First-principles data

| Formula | System | Method | Remark | Quadrupole coupling C_Q of ¹⁷O [MHz] |
|---|---|---|---|---|
| amorphous InGaZnO4 | O atom (bonded to 1 In, 2 Ga and 1 Zn; 3.55 Å from the defect) at interstitial H (charge -1; as H on metal; nearest metals Zn at 1.7 Å, Ga at 1.8 Å, Zn at 2.7 Å, Ga at 2.9 Å and Zn at 3.0 Å) | LAK on r²SCAN geometries | such values missed their lab check; a learned potential made the glass; usually not the lowest form at this charge | 1.02 |